crystal	space group	case	functional	remark	result
antiferrodistortive SrTiO3	-	Ti monovacancy, net magnetization 0 μB (q = -2), 1 μB (q = -3), metastable geometry for q = -2	hybrid DFT (HSE06)	one charge is never the lowest (negative U); depends on the cell's size; may include a distortion of the host itself; from an extrapolated curve; such values missed their lab check	E_rel (q = -2, from the q = -3 geometry) 3.50 eV; E_rel (q = -3, from the q = -2 geometry) 4.04 eV
beta-Si3N4	P63/m	O on N's site next to a vacancy of N, on the N site with 3 Si neighbours at a mean 1.73 Å and the N site with 3 Si neighbours at a mean 1.74 Å, net spin 0 μB at charge 0 and 1 μB at charge -1, in a metastable form at charge -1	DD-r2SCAN	such values missed their lab check	E_rel (q = 0, from the q = -1 geometry) 1.07 eV; Huang–Rhys S of the final charge state 0 after a vertical transition at the geometry of charge state -1 21; ħω_eff, charge state q = 0, along the 0/-1 configuration coordinate 44 meV; E_rel (q = -1, from the q = 0 geometry) 0.97 eV; Huang–Rhys S of the final charge state -1 after a vertical transition at the geometry of charge state 0 19; ħω_eff, charge state q = -1, along the 0/-1 configuration coordinate 43 meV
diamond cubic Si	-	pair made of B at a substitutional site and a Si self-interstitial, M_tot = 0 μ_B at q = +1, M_tot = 1 μ_B at q = 0	HISS	one charge is never the lowest (negative U); such values missed their lab check	E_rel (q = +1, from the q = 0 geometry) 0.74 eV; Huang–Rhys S of the final charge state +1 after a vertical transition at the geometry of charge state 0 26; ħω_eff, charge state q = +1, along the +1/0 configuration coordinate 28 meV; ħω_eff, charge state q = 0, along the +1/0 configuration coordinate 23 meV; FWHM at 0 K of the luminescence from hole capture by a centre of charge 0 0.17 eV
monoclinic HfO2	P21/c, monoclinic	pair made of a Ca substitutional on Hf and a H interstitial defect, M_tot = 1 μ_B at q = 0, M_tot = 0 μ_B at q = -1	DD-r2SCAN	one charge is never the lowest (negative U); from an extrapolated curve; such values missed their lab check	E_rel (q = 0, from the q = -1 geometry) 1.21 eV; Huang–Rhys S of the final charge state 0 after a vertical transition at the geometry of charge state -1 38
Ge4Se3S	P-1, triclinic	Ti substitutional on Ge, ordered alloy, Wyckoff position 2i with 1 S and 2 Se neighbors at an average distance of 2.53 Å	r2SCAN+rVV10 with HSE06 band edges	unreliable, as a larger cell changes the relaxation energy greatly; this method missed its lab check on levels	relaxation energy for electron capture in charge state +1 0.20 eV; mean phonon energy Eph for capture of an electron by the +1 charge state 21 meV
hexagonal La2O3	P-3m1	Cr on La's site, net spin 1 μB at charge +2 and 2 μB at charge +1	HISS	such values missed their lab check	E_rel (q = +2, from the q = +1 geometry) 1.34 eV; Huang–Rhys S of the final charge state +2 after a vertical transition at the geometry of charge state +1 35; ħω_eff, charge state q = +2, along the +2/+1 configuration coordinate 35 meV; E_rel (q = +1, from the q = +2 geometry) 1.39 eV; Huang–Rhys S of the final charge state +1 after a vertical transition at the geometry of charge state +2 36; ħω_eff, charge state q = +1, along the +2/+1 configuration coordinate 35 meV
MgO	Fm-3m	C on O's site, net spin 1 μB at charge +3 and 2 μB at charge +2, in a metastable form at charge +3	HISS	it has rearranged away from the named sites; one charge is never the lowest (negative U); such values missed their lab check	E_rel (q = +3, from the q = +2 geometry) 1.99 eV; E_rel (q = +2, from the q = +3 geometry) 2.65 eV
wurtzite AlN	-	pair made of a Ge substitutional on Al and a N monovacancy, net magnetization 0 μB (q = 0), 1 μB (q = -1), metastable geometry for q = 0	HISS	one charge is never the lowest (negative U); such values missed their lab check	E_rel (q = 0, from the q = -1 geometry) 0.85 eV; Huang–Rhys S of the final charge state 0 after a vertical transition at the geometry of charge state -1 16; ħω_eff, charge state q = 0, along the 0/-1 configuration coordinate 47 meV; E_rel (q = -1, from the q = 0 geometry) 0.84 eV; Huang–Rhys S of the final charge state -1 after a vertical transition at the geometry of charge state 0 15; ħω_eff, charge state q = -1, along the 0/-1 configuration coordinate 48 meV
alpha-Al2O3	-	pair made of a La substitutional on Al and an O monovacancy, M_tot = 1 μ_B at q = +3, M_tot = 0 μ_B at q = +2	DFT (r2SCAN)	one charge would lose its carrier to a band; from an extrapolated curve; such values missed their lab check	E_rel (q = +3, from the q = +2 geometry) 0.84 eV; Huang–Rhys S of the final charge state +3 after a vertical transition at the geometry of charge state +2 13
cubic Y2O3	-	Zn substitutional on Y, Y site, CN = 6 (O), d_avg = 2.28 Å, M = 2 μB (q = +1), 1 μB (q = 0)	DD-r2SCAN	the same atoms are lower as another defect; such values missed their lab check	E_rel (q = +1, from the q = 0 geometry) 1.20 eV; Huang–Rhys S of the final charge state +1 after a vertical transition at the geometry of charge state 0 33; ħω_eff, charge state q = +1, along the +1/0 configuration coordinate 31 meV; E_rel (q = 0, from the q = +1 geometry) 1.35 eV; Huang–Rhys S of the final charge state 0 after a vertical transition at the geometry of charge state +1 36; ħω_eff, charge state q = 0, along the +1/0 configuration coordinate 33 meV
anatase TiO2	-	N substitutional on O, net magnetization 1 μB (q = +2), 0 μB (q = +1), metastable geometry for q = +1	DD-r2SCAN	one charge is never the lowest (negative U); it has rearranged away from the named sites; a lower electronic state was found; such values missed their lab check	E_rel (q = +2, from the q = +1 geometry) 1.39 eV; E_rel (q = +1, from the q = +2 geometry) 1.29 eV
alpha-Ge	-	pair made of Bi at a substitutional site and C at a substitutional site, M_tot = 1 μ_B at q = 0, M_tot = 0 μ_B at q = -1	hybrid DFT (HSE06)	such values missed their lab check	E_rel (q = 0, from the q = -1 geometry) 0.15 eV; Huang–Rhys S of the final charge state 0 after a vertical transition at the geometry of charge state -1 8.4; ħω_eff, charge state q = 0, along the 0/-1 configuration coordinate 18 meV; E_rel (q = -1, from the q = 0 geometry) 0.11 eV; Huang–Rhys S of the final charge state -1 after a vertical transition at the geometry of charge state 0 6.6; ħω_eff, charge state q = -1, along the 0/-1 configuration coordinate 16 meV